Compound & Space group & System & Theory & Remark & Result \\
\hline
hfac (hexafluoroacetylacetonate) H-loss step Rh(hfac)(CO)₂* → Rh(CF₃C(O)CC(CF₃)O)(CO)₂* + H* on Rh(111) precovered with 4.5 C₂H₅ per nm² & - & 1.57 nm² cell, hfac: hexafluoroacetylacetonate & harmonic transition-state theory on rev-vdW-DF2 & this method missed its lab check on clean surfaces' barriers; the barrier may be too high, as the path starts above the reactants' lowest state; may be too fast, as any rise to the separated fragments isn't counted & lg(k_fwd/s⁻¹) at 200 °C -2.5; lg(k_fwd/s⁻¹) at 300 °C 0.1; lg(k_fwd/s⁻¹) at 400 °C 1.9; log10 of the reactive sticking probability at 300 °C, assuming no blocking by the layer -0.1 \\
zinc blende CSi & - & gold-for-silicon substitution, μ_tot(q = 0) = 3 μB, μ_tot(q = -1) = 2 μB & DD-r2SCAN & the spin is unsure; from an extrapolated curve; such barriers missed their lab check, and real ones can be far lower & Eb,n (classical, CC diagram, q = 0 before capture) 0.32 eV; ΔEb for hole capture, q = -1 (classical, from potential energy curves along the configuration coordinate) 2.49 eV \\
A-La₂O₃ & - & complex of a nitrogen-for-oxygen substitution and a silicon-for-lanthanum substitution, defect charge -1, S = 1/2, O position (4 × La, d_avg = 2.39 Å), ~C1 point symmetry & HSE06 & this charge is never the stable one; the cell is far too small for this state & net spin magnetization summed over all La sites 0.54 electrons; net spin magnetization summed over all N sites 0.00 electrons; net spin magnetization summed over all O sites 0.45 electrons; net spin magnetization summed over all Si sites 0.00 electrons \\
CuAu-ordered Ga₀.₅Al₀.₅As & P4̄m2 & cerium-for-aluminum substitution, atomically ordered alloy & r2SCAN with HSE06 band edges & less sure for a partly filled d or f shell; not checked against measurements & transition level ε(+/0) measured from the VBM 0.28 eV; transition level ε(+/0) measured down from the CBM 1.57 eV \\
breaking of the Ge-Si bond in a cluster model of SiGe, Ge(SiH₃)(OH)F-SiH₃, on reaction with F⁻ in the aqueous phase & - & extra explicit waters: 3, etchant: 1 M, mechanism: associative, path: alternative to the lowest found & PBE0-D3(BJ)/SMD//B3LYP-D4 & this method missed its lab check; rough, as a constrained structure stands in for a saddle; ωB97M-V's barriers for Ge and SiGe are far above those from measured etch rates & ΔG‡ at 25 °C (maximum rise in G from the reactants or any prior minimum) 133.8 kJ/mol \\
near-interface Si vacancy at nitrided SiO₂ on the polar faces of 4H-SiC & - & 3.2 Å into the 4H-SiC from interface 1, the Si face, (0001), of 4H-SiC against nitrided SiO2, at a site bonded to 4 C & r2SCAN & one site in one model; the defect moves or rebonds away from this site; its rebonding leaves an atom further out short of a bond; a broken-symmetry spin state; the same calculation in HSE06 missed its lab check & spacing of the (q/q−1) and (q+1/q) charge transition levels, U_eff = ε(q/q−1) − ε(q+1/q), at q = +1 0.77 eV; spacing of the (q/q−1) and (q+1/q) charge transition levels, U_eff = ε(q/q−1) − ε(q+1/q), at q = 0 -0.16 eV \\
loss of one O atom from adsorbed MoO₂ to the surface, forming MoO* and O*, on Si-terminated Mo₅Si₃(110) & - & - & rev-vdW-DF2 & the saddle has no imaginary mode on a rigid slab & Mo–O distance in the transition state, breaking bond 3.18 Å; Bader charge on the adsorbate in the transition state (net) -0.71 e; ZPE difference between transition state and initial state -0.01 eV \\
Al₃Os₂ & I4/mmm & O at a vacancy of Os near Os on Al's site, replacing one 4e Al atom & r2SCAN & not checked against measurements & formation energy relative to that of off-center O on Al's site, at the 4e Al site -0.81 eV \\
amorphous indium gallium oxide with an atomic In:Ga ratio of 1:1 & - & Ga atom (bonded to 6 O at 1.93 to 2.16 Å), quenched sample no. 5, free of defects & r2SCAN with semicore states & such values missed their lab check; a learned potential made the glass & ⁷¹Ga quadrupole coupling C_Q (eQV_zz/h) 13.7 MHz \\
SiH₄* → SiH₃* + H* on a CoSi(100) slab (Co/Si-terminated) with a preadsorbed EtCp coverage of 1.9 nm⁻² & - & periodic surface cell of 1.56 square nanometres & r2SCAN+rVV10//rev-vdW-DF2 & the same calculation in rev-vdW-DF2 missed its lab check on clean surfaces' barriers; the saddle has no imaginary mode on a rigid slab; the saddle is mainly another motion than the bond's breaking; the slab's lower magnetic state isn't used; the clean surface's value is doubtful; the clean surface's cell may differ in width & ΔEa,app (covered − clean), with gas-phase reference states -0.10 eV \\
a-InGaZnO (In:Ga:Zn = 1:2:1) & - & O atom (neighbours Ga at 1.83 Å (which has 5 O), Ga at 1.89 Å (5 O), In at 2.24 Å (6 O)), sample 8, generated by quenching, no defect introduced, smeared by 1 eV, energy axis anchored to the peak position measured for ZnO & LAK with a full core hole on r2SCAN geometries & not checked against measurements; a learned potential made the glass & absolute height of the 1st of 2 peaks in the oxygen K-edge absorption spectrum 0.91 Mb; O K-edge absorption cross section at the 2nd of 2 peaks 1.04 Mb \\
zinc blende Si₀.₅Ge₀.₅ & - & germanium divacancy, ordered compound, not a random alloy, M_tot(q = -1) = 1 μB, M_tot(q = -2) = 0 μB & HISS & the same atoms are lower as another defect; other motions may carry the capture; the carrier moves to other atoms on the way, and a lower barrier may exist; such barriers missed their lab check, and real ones can be far lower & Marcus barrier height for hole trapping at the defect with charge -2 0.38 eV \\
pristine Re(0001) & - & ordered monolayer of the thiol C4H10S (R-SH → RS* + ½ H2, R = butyl), areal density 4.36 nm⁻², 2-molecule supercell & rev-vdW-DF2 & not checked against measurements & per-molecule reaction energy ΔEr (from the uncoated surface and gaseous reactant, ΔEr < 0 favorable) -2.30 eV; SAM formation energy per area vs the unfunctionalized surface and gas-phase precursor (favorable when negative) -10.0 eV/nm²; surface work function prior to functionalisation 5.28 eV \\
reaction SiH3N(CH3)2* → N(CH3)2* + SiH3* on Ni-terminated δ-Ni2Si(100) (axes b < a < c) precovered with 5.7 Cl per nm² & - & periodic surface cell of 1.05 square nanometres & r2SCAN+rVV10//rev-vdW-DF2 & the same calculation in rev-vdW-DF2 missed its lab check on clean surfaces' barriers; the layer rearranges into a higher form than its reference, and a lower one may exist & apparent activation barrier, referenced to the gas-phase reactant -1.33 eV; ΔEa,app (covered − clean), with gas-phase reference states 0.29 eV \\
reaction of HF with Ga(OH)F(H₂O)–OGa(OH)₂(H₂O) (model compound for Ga₂O₃) that cleaves the Ga–O linkage in aqueous solution & - & 1 M etchant, 3 more waters treated explicitly, bond from the metal to the incoming group forms first & PBE0-D3(BJ)/SMD//B3LYP-D4 & this method missed its lab check; includes the metal's uptake of water; the metal may hold too few waters; forms with a further bridge, which can be much lower, were left out & free energy of the pre-reaction complex with respect to the isolated reactants at 25 °C -19.9 kJ/mol; relative Gibbs energy of TS1 (Ga-F bond forming and H transfer, 25 °C, separated reactants taken as zero) 11.7 kJ/mol; G_rel of the product complex (25 °C, reference: infinitely separated reactants) -17.7 kJ/mol \\
wurtzite AlN & P6₃mc & iridium-for-aluminum substitution, charge 0, spin 1, about C3v symmetry, nucleus: Ir with 4 N at 2.06 to 2.07 Å, part of the defect and with the most spin & DD-PBE0 on HSE06 geometries & transition-metal guests' couplings missed their lab check; the orbital term is left out, and may be large; the isotropic part lacks core polarization & anisotropic ¹⁹³Ir hyperfine constant b (A∥ = a + 2b) -21.2 MHz \\
low-cristobalite SiO₂(101) (single-silanol coverage: 4.9 nm⁻²) & - & band of the antisymmetric N-C stretch of CH3 bonded to N (mixed with the rock of CH3 bonded to N; the higher in wavenumber of 2 such; one mode per cell) at the reacting site after the step O-HfCl3* + Me2NNH2 → O-HfCl2(NHNMe2)* + HCl (earlier: HfCl4 binds at O-H and loses Cl as HCl), slab model with a cell area of 1.6 nm² & r2SCAN+rVV10 & the product may have lower forms & average length of the bonds undergoing the stretching vibration 1.469 Å; k∥ (Cartesian, interatomic, along the bond) 17.7 eV/Å²; share of the assigned vibration in the band 51 % \\
amorphous indium gallium oxide with an atomic In:Ga ratio of 1:5 & - & O atom (bonded to 1 In and 2 Ga; 3.82 Å from the defect) at interstitial H (charge +1; as a hydroxyl; nearest metals Ga at 2.3 Å, Ga at 2.5 Å, Ga at 2.6 Å, Ga at 3.0 Å and Ga at 3.2 Å) & LAK on r2SCAN geometries & such values missed their lab check; a learned potential made the glass & NQCC C_Q for ¹⁷O 4.61 MHz \\
additional yttrium atom in an amorphous Si-rich SiN:H matrix with 13 atomic percent hydrogen & - & ground-state site in each structural model, averaged over models & r2SCAN+rVV10 on r2SCAN geometries & not checked against measurements; the glass is a bond-switching model; a charge between them is left out, as it didn't stay on the guest & transition level ε(3+/+) measured from the VBM 0.04 eV \\
bare Cu2O(111) & - & C atom (bonded to 3 C and Ru; one of 2 alike) of intact adsorbed Ru(EtCp)2, coverage 0.81 per nm² & HSE06 ΔSCF on r2SCAN+rVV10 geometries & not checked against measurements; another termination may be more stable; the surface is metastable, as it has a lower form; less sure, as electrons probably drifted into a level that the hole pulls down & core-level C 1s binding-energy shift (relative to C bonded to 3 C and Ru in gaseous Ru(EtCp)2) 0.33 eV \\
rutile GeO2 & P42/mnm & Pt on Ge's site, charge +1, spin 1/2, about D2h symmetry, nucleus: O with 1 Pt at 1.91 Å and 2 Ge at 1.92 Å, 1.91 Å from the atom with the most spin, mean of 2 alike & PBEsol on HSE06 geometries & - & isotropic ¹⁷O hyperfine constant A_iso -5.16 MHz; ¹⁷O dipolar hyperfine coupling T (A∥ = a_iso + 2T) -18.3 MHz; net spin within the atom's Voronoi cell 0.115 electrons \\
beta-Ga2O3 & C2/m & Ti on Ga's site next to a vacancy of O, on the Ga site with 6 O neighbours at a mean 2.00 Å and the O site with 3 Ga neighbours at a mean 1.87 Å, net spin 0 μB at charge +1 and 1 μB at charge 0 & DD-r2SCAN + one-dimensional multiphonon theory with HSE06 coupling & the pair isn't bound at some charges; from an extrapolated curve; such values missed their lab check badly, and real capture can be far faster & electron capture cross-section σn at 300 K via direct multiphonon emission, defect charge q = +1 before capture 1.3e-14 cm² \\
trigonal FOY & - & interstitial platinum, dopant-favourable growth limit, μ_Pt − μ_Pt(elemental) = 0 eV & r2SCAN with HSE06 band edges & a lower state may be missing; an unsure finite-size correction; not checked against measurements & formation energy (charge +4, Fermi level at VBM) -3.67 eV; formation energy (charge +3, Fermi level at VBM) -1.99 eV \\
zircon-type HfO₄Si & - & complex of a boron-for-silicon substitution and an yttrium-for-hafnium substitution, lowest-energy configuration for each charge state & HSE06 & the pair may not be bound; the supercell may bias an open shell's anisotropy; not checked against measurements & Fermi level above EV at which the stable charge state changes between -1 and -2, for a hydrostatic volume change of -1.5% 1.625 eV; CTL (-1/-2) referenced to the valence band edge, -2% in-plane biaxial strain on (001) 1.711 eV; (-1/-2) charge transition level above the VBM at -1% strain under uniaxial stress along [100], most favorable defect orientation 1.641 eV \\